Simulation summary

At the LAK level, a neutral I vacancy (site 2 of 2) in ThOI2 [R3m] (28-atom cell) (remark: doubtful) shows a net μ_spin per cell of 0.499 Bohr magnetons and a maximum atom-resolved spin moment of 0.065 Bohr magnetons.
According to DFT (PBEsol), the (100) surface plane of Zn2GaPN4 [I-4] (8.9 Å film) has a γ_surf of 2.80 J/m^2.